Simulation summary

1. tetragonal SeO2 [P42/mbc], hole transport: HSE06+SOC Seebeck coefficient at 900 K (doping 1e+18 per cm³) 775 μV/K, Seebeck coefficient at 900 K (doping 1e+19 per cm³) 577 μV/K, Seebeck coefficient at 900 K (doping 1e+20 per cm³) 380 μV/K, Seebeck coefficient at 900 K (doping 1e+21 per cm³) 194 μV/K
2. Y2Ge2O7 [C2/m], electrons: r2SCAN+SOC Seebeck coefficient at 900 K (doping 1e+18 per cm³) -538 μV/K, Seebeck coefficient at 900 K (doping 1e+19 per cm³) -341 μV/K, Seebeck coefficient at 900 K (doping 1e+20 per cm³) -159 μV/K